First-principles data

Task: estimate the PET-MAD-S 1.6 (machine-learned potential) result for MgZn2S2Se in I-4m2 (+2.25% shear strain between [110] and [001]).
Answer: energy relative to the unstrained cell 1.290 meV/atom and shear stress 0.855 GPa

Q: What does DFT-LDA give for MoCuAl in I4mm?
A: The density of states within about 0.2 eV of the Fermi level is 0.499 states/eV per atom and the mean Fermi velocity is 4.880 10⁵ m/s.

Task: estimate the PET-OMAD-S (machine-learned potential) result for In3SbTe2 in Immm.
Answer: formation energy -0.21 eV/atom

Task: estimate the hybrid DFT (HSE06) result for Mg2Se3O in P2_1 (on the lattice of Mg2S3O).
Answer: computed smallest direct gap 2.063 eV

Q: What does DFT (r2SCAN) give for ordered BaMgSe0.5S1.5 in Pmm2?
A: The volume is 26.3 Å³/atom.

Task: estimate the PBEsol+DMFT result for Co3NiSi8 in Pm-3m.
Answer: largest lasting moment of a d shell in the paramagnet 0.000 μB, largest instantaneous moment of a d shell 1.275 μB and mass enhancement of the quasiparticles 1.076

Task: estimate the vdW-DF-cx result for Ti3Ta2C2N3 in P-6m2.
Answer: net magnetic moment 0.04 μB/atom

Task: estimate the SevenNet-0 (machine-learned potential) result for ScMgNO in Pmma (remark: without LO-TO splitting).
Answer: highest zone-center phonon frequency 571 cm-1

Task: estimate the SOGGA result for PtRh in P4/nmm.
Answer: density of states within about 0.2 eV of the Fermi level 1.606 states/eV per atom, mean Fermi velocity 3.546 10⁵ m/s, Drude plasma energy (mean over directions) 7.689 eV, Drude plasma energy (in the basal plane) 8.025 eV, Drude plasma energy (along c) 6.970 eV and resistivity times mean free path, ρλ (mean over directions) 4.255 10⁻¹⁶ Ω m²

Q: What does DFT (PBEsol) give for BaCsF3 in R3c?
A: The computed smallest direct gap is 5.776 eV.

Q: What does hybrid DFT (HSE06) give for VAlO4 in F-43m?
A: The computed smallest direct gap is 5.303 eV.

Task: estimate the r2SCAN+rVV10 result for NiSn2F6 in P-3.
Answer: net magnetic moment 0.22 μB/atom

Q: What does rVV10 give for MoNbSeTe3 in P3m1?
A: The volume is 26.1 Å³/atom.

Q: What does PBEsol+DMFT give for WV in Fd-3m (+1.5% biaxial strain in the (111) plane)?
A: The largest lasting moment of a d shell in the paramagnet is 0.234 μB, the largest instantaneous moment of a d shell is 1.855 μB and the mass enhancement of the quasiparticles is 1.200.

Task: estimate the r2SCAN+SOC result for HfNbV2C4 in Pmm2.
Answer: volume 10.4 Å³/atom

Q: What does DFT (r2SCAN) give for CuNi2Ta in P4/mmm?
A: The density of states within about 0.2 eV of the Fermi level is 0.964 states/eV per atom, the mean Fermi velocity is 2.512 10⁵ m/s, the Drude plasma energy (mean over directions) is 4.418 eV, the Drude plasma energy (in the basal plane) is 4.470 eV, the Drude plasma energy (along c) is 4.311 eV and the resistivity times mean free path, ρλ (mean over directions) is 9.038 10⁻¹⁶ Ω m².

Q: What does PBEsol+D3 give for HgMg2STe2 in Imm2?
A: The formation energy is -0.73 eV/atom.

Task: estimate the GAM result for La4Ba2SO7 in R3m (+3% biaxial strain in the (0001) plane).
Answer: volume 23.2 Å³/atom

Q: What does HSE06+D3(BJ) give for Mg2Al2Se5 in P-3m1?
A: The computed smallest direct gap is 2.228 eV.

Q: What does HSE06+D3(BJ) give for HfZrTi2S8 in P3m1 (-2% uniaxial strain along [11-20])?
A: The computed band gap is 0.94 eV.

Task: estimate the HSEsol result for Ga7AlN5As3 in P3m1 (-4.5% biaxial strain in the (0001) plane).
Answer: density of states within about 0.4 eV of the Fermi level 0.060 states/eV per atom, energy relative to the unstrained cell 56.60 meV/atom and mean in-plane stress, positive in tension -14.76 GPa

Task: estimate the DFT (r2SCAN) result for AgTi in Pmma.
Answer: lattice constant a 4.659 Å, lattice constant b 2.905 Å, lattice constant c 5.069 Å, density 7.537 g/cm³, mean distance to the nearest neighbour 2.864 Å and shortest distance from Ag to its first shell of neighbours 2.858 Å

Task: estimate the DFT (PBEsol) result for ordered CsLiCdTe1.5Se0.5 in C2.
Answer: formation energy -0.93 eV/atom

Task: estimate the rVV10 result for TiHf2Se6 in C2/m.
Answer: formation energy -1.19 eV/atom

Task: estimate the DFT (PBEsol) result for Zn4SrSi3 in P4/mmm.
Answer: density of states within about 0.2 eV of the Fermi level 0.229 states/eV per atom, shear modulus (Hill average) 36.91 GPa, Young's modulus (Hill average) 95.52 GPa, elastic constant C11 113.7 GPa, elastic constant C12 55.52 GPa and elastic constant C13 58.27 GPa

Task: estimate the DFT (PBEsol) result for Mg3Cd2ZnTe6 in P-4m2.
Answer: volume 32.7 Å³/atom

Q: What does DFT (r2SCAN) give for ordered Sc0.4In0.2Ga0.4N in C2/m (on the lattice of Sc2InAl2N5)?
A: The computed smallest direct gap is 2.454 eV.

Q: What does hybrid DFT (HSE06) give for Mo3TaNb4 in P4/mmm?
A: The computed band gap is 0.00 eV.

Task: estimate the PET-MAD-S 1.6 (machine-learned potential) result for InGaTlSb3 in Cc.
Answer: volume 33.6 Å³/atom

Task: estimate the HISS+SOC result for NiLaCa in I4mm (remark: doubtful).
Answer: mean Fermi velocity 3.735 10⁵ m/s

Task: estimate the revTPSS result for Hf3S5Te in P3m1 (remark: doubtful: it includes the strain energy of another functional's geometry).
Answer: formation energy -1.46 eV/atom

Task: estimate the DFT (r2SCAN) result for Ga4As2BiP in I-4 (+1.6% biaxial strain in the (110) plane, other dimensions held).
Answer: mean distance to the nearest neighbour 2.478 Å, shortest distance from Ga to its first shell of neighbours 2.425 Å and longest distance from Ga to its first shell of neighbours 2.696 Å